Simulation summary

At the r2SCAN+rVV10 level, a polar o-phase (Pca21) ZrO2 (011) film with 4 layers of metal ions and vacuum on both sides (polar axis along c, 3 H2O adsorbed on each surface and 1 H⁺ transferred from the positive to the negative surface per 38 Å² cell) (remark: not checked against measurements) shows an average bond length in cation layer 1 from the positive polar surface of 2.124 Å, an average bond length in cation layer 2 from the positive polar surface of 2.156 Å, an average bond length in cation layer 3 from the positive polar surface of 2.148 Å and an average bond length in cation layer 4 from the positive polar surface of 2.128 Å.
At the r2SCAN+rVV10 level, a free-standing (001) film of 6 cation layers cut from polar orthorhombic (Pca21) Hf0.5Zr0.5O2 (polar axis c, Hf and Zr in alternate planes, 1×2 cell, with 1 × (F⁻ added on the positive face and O replaced by F on the negative face) per 53 Å² cell) (remark: not checked against measurements) shows an average bond length in cation layer 1 from the positive polar surface of 2.066 Å, an average bond length in cation layer 2 from the positive polar surface of 2.137 Å, an average bond length in cation layer 3 from the positive polar surface of 2.127 Å, an average bond length in cation layer 4 from the positive polar surface of 2.134 Å, an average bond length in cation layer 5 from the positive polar surface of 2.150 Å and an average bond length in cation layer 6 from the positive polar surface of 2.068 Å.
According to r2SCAN+rVV10, a polar o-phase (Pca21) HfO2 (101) film with 6 layers of metal ions and vacuum on both sides (c as polar axis, positive polar surface functionalized with OH⁻ and negative one with H⁺, areal density 1 per 36 Å² each) (remark: not checked against measurements) has an average bond length in cation layer 1 from the positive polar surface of 2.071 Å, an average bond length in cation layer 2 from the positive polar surface of 2.158 Å, an average bond length in cation layer 3 from the positive polar surface of 2.140 Å, an average bond length in cation layer 4 from the positive polar surface of 2.133 Å, an average bond length in cation layer 5 from the positive polar surface of 2.123 Å and an average bond length in cation layer 6 from the positive polar surface of 2.066 Å.